DFT results

4H-silicon carbide, gallium-hydrogen pair (Ga_Si–H_i), 4H polytype, charge -1, spin 1/2, on the quasi-cubic site of Si, about Cs symmetry, nucleus: Si with 4 C at 1.89 to 1.91 Å and 1 H at 2.00 Å, 2.0 Å from the atom with the most spin by DFT-HSE06 (remark: this charge is never the stable one; the isotropic part lacks core polarization) -> isotropic HFCC of ²⁹Si -34.1 MHz, axial component b of the ²⁹Si hyperfine tensor (A∥ = a + 2b) 0.54 MHz
silicon, gold-antimony pair (Au_Si–Sb_Si), charge 0, spin 1, about C3v symmetry, nucleus: Si with 4 Si at 2.34 to 2.36 Å, 5.85 Å from the atom with the most spin, mean of 3 alike by r²SCAN on HSE06 geometries (remark: the ground state is unsure; the isotropic part lacks core polarization) -> isotropic HFCC of ²⁹Si -7.27 MHz, axial component b of the ²⁹Si hyperfine tensor (A∥ = a + 2b) -1.44 MHz